Calculated properties

polar orthorhombic (Pca21) Hf₀.₅Zr₀.₅O₂ with La on 6.25% of the cation sites and W on 3.12% of the cation sites, stress-free, one quasi-random Zr15Hf14La2WO64 cell, uniform polarization reversal through the tetragonal structure by r2SCAN+rVV10 (remark: not checked against measurements) -> ferroelectric switching barrier 36.1 meV per formula unit, ΔE between final and initial polarization states, E_final − E_initial, with dopants kept on their original sites -9.9 meV per formula unit, spontaneous polarization Ps (half the switched charge along c) 51.0 μC/cm²
amorphous In-Ga-Zn oxide (In:Ga:Zn = 1:4:1), O atom (bonded to 1 In and 3 Ga at 1.82 to 2.34 Å), defect-free, quenched sample 3 by r2SCAN with semicore states (remark: such values missed their lab check; a learned potential made the glass) -> ¹⁷O quadrupole coupling C_Q (eQV_zz/h) -3.65 MHz
Al(C₂H₅)₂F(a) → Al(C₂H₅)₂(a) + F(a) on RuAl(110)-Al/Ru by rev-vdW-DF2 (remark: this method missed its lab check; the top lies below the separated reactants or products) -> Ea from the adsorbed reactant 0.49 eV, Ea,app (from the gas-phase reactant) -1.56 eV
diamond(100)-(2×1), with one H on each dimer atom, after replacing 11.9 H per nm² by Br, removal of one surface atom as CBr4(g), 1.01 nm² cell by r2SCAN+rVV10 (remark: not checked against measurements; a rebuilt layer, which a real surface needn't reach; an upper bound) -> minimum removal energy over the sites sampled, any ligands coming from the surface 5.10 eV
amorphous In-Ga-Zn oxide (In:Ga:Zn = 1:1:4), Zn atom (neighbours O at 1.84, 1.85 and 1.96 Å; nearest metal Zn at 2.77 Å; 3.69 Å from the defect) at an O vacancy (charge +2; the missing O was bonded to 1 Ga and 3 Zn; nearest metals Ga at 1.8 Å, Zn at 2.0 Å, Zn at 2.3 Å, Zn at 2.5 Å and Ga at 2.9 Å) by LAK on r2SCAN geometries (remark: such values missed their lab check; a learned potential made the glass) -> zinc-67 quadrupolar coupling C_Q 55.9 MHz, quadrupolar asymmetry 0.49
fluorinated m-HfO₂(1̄11), F areal density 18.3 × 10¹⁴ cm⁻², reaction Hf* + 4 F* + 4 iPrOH(g) → Hf vacancy + Hf(OiPr)4(g) + 4 HF(g) at a top Hf atom (originally bonded to 6 F; already out on the surface, 6.3 Å from its lattice site), in a rebuilt form of the surface, 1.31 nm² cell by ωB97M-V//r2SCAN+rVV10 (remark: r2SCAN+rVV10 missed its lab check on which materials etch; the surface has many rebuilt forms, and lower ones may exist; the surface is metastable, as it has a lower form) -> ΔE_overall per atom removed 4.23 eV
zinc blende Si₀.₅Ge₀.₅, S substitutional on Si, an ordered alloy, charge +1, spin 1/2, about Td symmetry, nucleus: Ge with 4 Si at 2.39 to 2.40 Å, 3.93 Å from the atom with the most spin, mean of 12 alike by DD-PBE0 on HSE06 geometries (remark: the isotropic part lacks core polarization) -> a_iso(⁷³Ge) -1.74 MHz, anisotropic ⁷³Ge hyperfine coupling constant b (A∥ = a + 2b) -0.09 MHz
a Si vacancy near the interface of Si3N4 on Si(111), 4.6 Å into the Si from interface 1, at a site bonded to 4 Si by HSE06 (remark: one site in one model) -> net magnetic moment (spin only) in charge state +2 0.00 μ_B, R_min(Si-Si) across the vacancy (charge +2) 3.03 angstrom
H-covered Si(001)-2×1, strained by −3.0% in its plane, neutral Te atom on Si's site, 2.22 nm² cell by r2SCAN+rVV10 (remark: includes a rearrangement of the surface) -> average Te bond length to host neighbours, layer 3 (under a dimer row) 2.55 angstrom
benzotriazole adsorbed on bare monoclinic HfO2(-111), coverage 0.76 per nm², reacted: split into C6H4N3 (on Hf) and H (on O), 1 N-H bond opened by RPBE-D3//r2SCAN+rVV10 (remark: other products may be lower) -> reactive adsorption energy from the gas (negative if exothermic) -2.05 eV
P42/nmc-phase ZrO₂ whose cation sites are 12.5% Sc and whose O sites are 3.12% vacant, the vacancies compensating the dopant, clamped to the polar phase's (111) plane at +2% biaxial strain, in its own lowest orientation, one quasi-random Zr28Sc4O62 cell by r2SCAN+rVV10 (remark: the tetragonal cell is distorted, and is tetragonal only on average) -> average Bader charge of Sc 2.12 e, average Bader charge of Zr 2.69 e, average Bader charge of O -1.35 e
zinc blende BN, complex formed by an O substitutional on N and a C substitutional on N, charge +1, spin 1/2, about C1 symmetry by PBEsol on HSE06 geometries -> total boron spin population 0.19 electrons, total carbon spin population 0.25 electrons, total nitrogen spin population 0.56 electrons, total oxygen spin population 0.00 electrons
first transition state in the aqueous cleavage of the Si-O bond of Si(OH)3-OC2H5 (a cluster model of deposited SiO2) by HF, 3 further explicit waters, etchant at 1 mol/L, associative path; at this point: Si-F forms by B3LYP-D4/C-PCM -> silicon–oxygen separation along the bond to the leaving group 1.667 angstrom, absolute value of the imaginary frequency 181 1/cm, length of the partially formed Si-F bond 2.189 angstrom, angle between the forming bond and the leaving-group bond 178 degrees
the reaction H2* → 2 H* on Mo(321) precovered with 7.2 Br per nm², 1.11 nm² cell by RPBE//rev-vdW-DF2 -> Ea from the adsorbed reactant 0.13 eV, reverse Ea relative to isolated adsorbed products 1.41 eV, Ea,app (from the gas-phase reactant) 0.19 eV, change in transition-state energy from the clean surface, with both energies relative to the gas 0.43 eV
gaseous InH3(SMe2), name: (dimethyl sulfide)trihydridoindium by binary-encounter-Bethe (BEB) theory on G0W0 levels//ωB97X-D3(BJ) (remark: this method missed its lab check) -> peak total electron-impact ionisation cross-section 15.9 Å²
amorphous gallium zinc oxide with an atomic Ga:Zn ratio of 1:1, Ga atom (bonded to 4 O at 1.81 to 1.90 Å) (the 3rd highest in coupling of 3 such), defect-free, quenched sample 3 by LAK on r2SCAN geometries (remark: such values missed their lab check; a learned potential made the glass) -> C_Q(⁷¹Ga) 15.2 MHz
the reaction Ni(tmeda)Cl2* → NiCl2* + tmeda* on Ni/Si-terminated NiSi(111) precovered with 5.2 CH3 per nm², 1.54 nm² cell, tmeda: tetramethylethylenediamine by harmonic transition-state theory on RPBE//rev-vdW-DF2 (remark: DFT didn't follow the whole path; may be too fast, as any rise to the separated fragments isn't counted; may be bound too weakly, as this method favours another spin; the reactant is unbound in this method, so this means little) -> lg(k_fwd/s⁻¹) at 200 °C -2.8, lg(k_fwd/s⁻¹) at 300 °C -0.1, lg(k_fwd/s⁻¹) at 400 °C 1.9
Si(001)–SiO₂ interface, O atom (bonded to 2 Si at 1.58 to 1.68 Å with an angle of 159°; 2.6 Å from the defect's centre; 0.6 Å into the amorphous SiO2 from the interface) at a regular Si-Si bond with added F (charge +1; 0.2 Å into the amorphous SiO2 from the interface) in a stack by r2SCAN ΔSCF on HSE06 geometries (remark: atoms' shifts narrowly missed their lab check; one small model of the interface) -> O 1s core-level shift with respect to the mean binding energy in the interior of a-SiO₂ without the defect 0.37 eV
isomerization of the cyclic adsorbate cyclo[C(O)CCHCHCCCH₂CH₂]* to ring-opened CHCHCC(O)CH₂CH₂CC* on Ir(100) by r2SCAN+rVV10//rev-vdW-DF2 (remark: not checked against measurements) -> reaction energy E_rxn, non-interacting separate adsorbates -0.87 eV
anatase TiO2 (I41/amd), Bi on Ti's site, net spin 1 μB at charge 0 and 0 μB at charge -1 by r2SCAN (remark: one charge is never the lowest (negative U); such values missed their lab check) -> relaxation energy in charge state 0, from the equilibrium geometry of charge state -1 0.77 eV, Huang-Rhys parameter for charge state 0, from the relaxed geometry of charge state -1 14, ħΩ (charge 0, 0/-1 configuration coordinate) 47 meV, relaxation energy in charge state -1, from the equilibrium geometry of charge state 0 0.78 eV, Huang-Rhys parameter for charge state -1, from the relaxed geometry of charge state 0 14, ħΩ (charge -1, 0/-1 configuration coordinate) 47 meV
Sn substituting for Al at the coincidence interface of Al-terminated θ-CuAl2(001) with two sheets of graphene, one solute atom per 1.08 nm², matched at 3:20 surface cells, rotated by 15°, graphene strained by 3.5% and -0.4% by rev-vdW-DF2 (remark: the same calculation in r2SCAN missed its lab check; an idealized interface, with no sites tried inside the graphene) -> Rice-Wang change in cleavage work per impurity atom (negative when embrittling), impurity left on the CuAl₂ side of the cleaved interface -0.13 eV
diamond-cubic Ge (Fd-3m), In on Ge's site next to In on Ge's site, net spin 1 μB at charge -1 and 0 μB at charge -2 by HSE06 + one-dimensional multiphonon theory (remark: the pair isn't bound at some charges; such values missed their lab check badly, and real capture can be far faster) -> direct non-radiative multiphonon capture cross-section for electrons at 300 K, defect initially in charge state -1 6.4e-17 cm², direct non-radiative multiphonon capture cross-section for electrons at 150 K, defect initially in charge state -1 5.7e-17 cm², direct non-radiative multiphonon capture cross-section for electrons at 450 K, defect initially in charge state -1 6e-17 cm², direct multiphonon electron capture coefficient at 300 K for the defect in charge state -1 1.6e-09 cm³/s, thermal activation energy of σn near 300 K, electron capture at q = -1 0.00 eV
Mg diffusion along the Al Σ5(001) twist GB (fcc) by r2SCAN (remark: this method missed its lab check) -> migration energy of the Mg–vacancy pair on Al sites along [310] 0.57 eV, migration energy of the Mg–vacancy pair on Al sites along [1̄30] 0.56 eV, migration energy of the Mg interstitial or interstitialcy along [310] 0.76 eV, migration energy of the Mg interstitial or interstitialcy along [1̄30] 0.76 eV
Pd2Al3 (P-3m1), D513 structure, in tension along [2-1-10], other stresses relaxed by r2SCAN (remark: past the first instability in r2SCAN) -> dilatation at 15% applied strain in tension 8.9 %, dilatation at 17.5% applied strain in tension 10.6 %, dilatation at 20% applied strain in tension 12.3 %, dilatation at 22.5% applied strain in tension 13.9 %, dilatation at 25% applied strain in tension 15.8 %, dilatation at 27.5% applied strain in tension 17.6 %
α-cristobalite SiO₂(101) slab with 4.9 single Si–OH groups per square nanometer of surface, reaction O-Ge(OEt)3* + H2O → O-Ge(OH)(OEt)2* + EtOH (co-reactant's ligand exchange; following O-H* + Ge(OEt)4 → O-Ge(OEt)3* + EtOH; the grafted Ge is bonded to one O of the surface), 1.63 nm² cell by transition-state theory on r2SCAN+rVV10 (remark: this method missed its lab check on barriers; a higher saddle may lie on the way; the products lie above the transition state) -> common logarithm of the reaction rate in s⁻¹ per open site under 1 Torr of reactant gas at 100 °C 0.6, common logarithm of the reaction rate in s⁻¹ per open site under 1 Torr of reactant gas at 200 °C 0.6, common logarithm of the reaction rate in s⁻¹ per open site under 1 Torr of reactant gas at 300 °C 0.6, common logarithm of the reaction rate in s⁻¹ per open site under 1 Torr of reactant gas at 400 °C 0.6, log10 k for the surface reaction of the adsorbed reactant (k in s⁻¹, 100 °C) 2.3, log10 k for the surface reaction of the adsorbed reactant (k in s⁻¹, 200 °C) 4.3
amorphous indium gallium oxide with an atomic In:Ga ratio of 2:1, O atom (neighbours Ga at 2.10 Å (which has 5 O), In at 2.13 Å (6 O), In at 2.15 Å (6 O), In at 2.22 Å (6 O)), defect-free, quenched sample 5, 1 eV broadening, energy scale calibrated to ZnO's measured peak by r2SCAN with half a core hole (remark: not checked against measurements; a learned potential made the glass) -> O K-edge σ_abs at peak 1 of 4 1.31 Mb, oxygen K-edge photoabsorption cross section at peak 2 of 4 0.88 Mb, O K-edge XAS peak height (absolute cross section, 3rd of 4 peaks) 0.97 Mb, maximum cross-section of the 4th of 4 peaks in the O K-edge absorption spectrum 0.39 Mb
I adsorbed on the Si-terminated (112) surface of tetragonal MoSi₂ with 14.5 preadsorbed F atoms per nm², 1.24 nm² cell by rev-vdW-DF2 (remark: the surface itself rearranges; the layer rearranges into a higher form than its reference, and a lower one may exist; the layer has a lower arrangement that the search missed; may include a further rebuilding of the surface) -> net Bader charge of the adsorbate -0.29 e, work function shift upon adsorption -0.49 eV, highest harmonic vibrational frequency of the adsorbate 144 1/cm
amorphous phase of La₂Si₂O₇, reaction Si-O + H2 → Si-H + H-O of one molecule with one Si-O bond, at one 1.59 Å bond picked for a low transition state, with the attacked Si bonded to 4 O, and the leaving O to 1 Si and 2 La at angles of 94° and 114° to the bond, with the molecule beside it, before it reacts by r2SCAN+rVV10 (remark: a learned potential made the glass) -> d(Si–O) between the attacked and leaving atoms 1.58 angstrom, distance of the molecule's attacking hydrogen atom from the attacked silicon atom 3.59 angstrom, H–H separation between the attacking and transferring atoms of the molecule 0.75 angstrom, internuclear distance r from the migrating H to the leaving-group O 2.94 angstrom
amorphous HfO2 on amorphous InGaZnO4, O vacancy (charge 0; 6.3 Å into the amorphous InGaZnO4 from the interface; nearest its centre are Ga at 1.5 Å, In at 1.9 Å and O at 2.6 Å) in a stack by PBEsol on HSE06 geometries (remark: atoms' shifts narrowly missed their lab check; one small model of the interface; includes a wider rearrangement of the stack) -> initial-state Ga 2p binding energy shift due to the defect, for a single atom 1.5 Å from the defect centre 0.32 eV, initial-state In 3d binding energy shift due to the defect, for a single atom 1.9 Å from the defect centre 0.29 eV, initial-state O 1s binding energy shift due to the defect, for a single atom 2.6 Å from the defect centre -0.01 eV, change in O 1s binding energy on introducing the defect (initial-state model, single atom, lower in value of 2 kinds of site 2.9 Å from the defect centre) -0.17 eV, defect-induced O 1s XPS binding energy shift in the initial-state approximation for the one atom of the higher-valued of 2 types located 2.9 Å from the center of the defect 0.15 eV, initial-state Ga 2p binding energy shift due to the defect, for a single atom 2.9 Å from the defect centre -0.01 eV
elementary step SiH₃N(CH₃)₂* ⟶ N(CH₃)₂* + SiH₃* on NbSi₂(101̄2) (Si termination) precovered with 3.9 CH₃O/nm², 1.53 nm² cell by optB88-vdW//rev-vdW-DF2 (remark: the same calculation in rev-vdW-DF2 missed its lab check on clean surfaces' barriers; only an estimate, as no saddle converged; further bonds break past the saddle) -> Ea,app (from the gas-phase reactant) -0.91 eV, change in transition-state energy from the clean surface, with both energies relative to the gas 0.30 eV
ferroelectric t-KNbO₃(001) (P4mm) between (001)-oriented iridium plates with no voltage across them, 16 cation planes thick, ending in NbO2 below and KO above, fcc Ir strained to fit the film, abrupt single-domain model, polarized toward the top interface by TASK on r2SCAN+rVV10 geometries (remark: not checked against measurements; sensitive to the k-mesh; a band edge is near the Fermi level in r2SCAN+rVV10, so carriers may spill into the film) -> out-of-plane electric field Ez inside the film (negative if antiparallel to P) -0.8 MV/cm
amorphous oxide with a metal composition of In:Ga:Zn = 1:1:2, O atom (of a hydroxyl; neighbours Zn at 2.10 Å (which has 4 O), In at 2.18 Å (6 O), In at 2.35 Å (5 O); H at 0.996 Å; 1.0 Å from the defect) at interstitial H (charge +1; as a hydroxyl; nearest metals Zn at 2.2 Å, Zn at 2.5 Å, In at 2.6 Å, In at 2.8 Å and In at 2.8 Å), 1 eV broadening, energy scale calibrated to ZnO's measured peak by r2SCAN with half a core hole (remark: such values missed their lab check; a learned potential made the glass) -> O K-edge absorption onset at a cross section of 0.25 Mb 533.30 eV, center of gravity of the O K-edge absorption from 528 to 548 eV 539.76 eV, position of the only O K-edge absorption peak 540.5 eV